formula, case, theory, remark, result
the reactant complex of the gas-phase protolysis ScClF2 + HF → ScF3 + HCl, singlet, ωB97X-D3(BJ), -, entropy relative to the separated reactants at 298 K and 1 bar -130.1 J/(mol K); total Hirshfeld charge of the reactant 1 fragment -0.10 e
intermediate of the gas-phase protolysis Ru(CH3)Cp(CO)2 + CH3OH → Ru(CH3O)Cp(CO)2 + CH4, "singlet, in which the incoming O or N is bound to a CO's carbon", ωB97X-D3(BJ), -, entropy relative to the separated reactants at 298 K and 1 bar -152.6 J/(mol K); carbon–oxygen interatomic distance for the additional bond joining the reactants 1.38 Å; C-O MBO (additional reactant–reactant bond) 0.91; total Hirshfeld charge of the reactant 1 fragment -0.01 e
the reactant complex of the gas-phase protolysis In(CH3)3 + CH3CH(CH3)OH → In(CH3CH(CH3)O)(CH3)2 + CH4, singlet, ωB97X-D3(BJ), -, entropy relative to the separated reactants at 298 K and 1 bar -171.1 J/(mol K); total Hirshfeld charge of the reactant 1 fragment -0.20 e
product complex of the gas-phase abstraction Ti(CH3CH(CH3)O)4 + OH → Ti(CH3CH(CH3)O)3(CH3C(CH3)O) + H2O, doublet, ωB97X-D3(BJ), -, entropy relative to the separated reactants at 298 K and 1 bar -127.3 J/(mol K); titanium–oxygen interatomic distance for the additional bond joining the reactants 2.44 Å; Ti-O MBO (additional reactant–reactant bond) 0.32; total Hirshfeld charge of the reactant 1 fragment 0.06 e; net spin population (α − β) on the first reactant moiety 0.98
product complex for the gas-phase ligand-exchange reaction RhHCl2 + AlH3 → RhH2Cl + AlH2Cl, triplet, ωB97X-D3(BJ), -, entropy relative to the separated reactants at 298 K and 1 bar -132.5 J/(mol K); rhodium–aluminum interatomic distance for the additional bond joining the reactants 2.52 Å; Rh-Al MBO (additional reactant–reactant bond) 0.52; rhodium–hydrogen interatomic distance for the additional bond joining the reactants 1.77 Å; Rh-H MBO (additional reactant–reactant bond) 0.46; interatomic distance of the additional H···H contact between the reactants 1.49 Å
the reactant complex of the gas-phase ligand exchange Ni(tmeda)Cl2 + SiH2I2 → Ni(tmeda)ClI + SiH2ClI, triplet; tmeda: tetramethylethylenediamine, ωB97X-D3(BJ) (ωB97X-V for some structures), -, entropy relative to the separated reactants at 298 K and 1 bar -167.7 J/(mol K)
the product complex of the gas-phase ligand exchange AlF3 + SnCl4 → AlClF2 + SnCl3F, singlet, ωB97X-D3(BJ), -, entropy relative to the separated reactants at 298 K and 1 bar -146.1 J/(mol K); fluorine–tin interatomic distance for the additional bond joining the reactants 2.21 Å; F-Sn MBO (additional reactant–reactant bond) 0.32; total Hirshfeld charge of the reactant 1 fragment -0.10 e
product-side complex on the gas-phase silylation pathway from RhCl3 + Si2Cl6 to Rh(SiCl3)Cl2 + SiCl4, singlet, ωB97X-D3(BJ), a ground state's spin is unsure, entropy relative to the separated reactants at 298 K and 1 bar -194.0 J/(mol K)